First-principles data

Crystal, Case, Functional, Bader charge of Mo (ground state) [e], "Bader charge of Mo (with the core hole, counting its charge) [e]"
O(2×1)/Mo(110) with threefold-hollow adsorption at θ_O = 0.5, "surface Mo atom (bonded to 2 O and 10 Mo, and to N of the adsorbate; 1.1 Å below the adsorbate-free surface's top heavy atom) beside intact adsorbed benzotriazole, θ = 0.89 nm⁻²", r2SCAN on r2SCAN+rVV10 geometries, 0.78, 0.32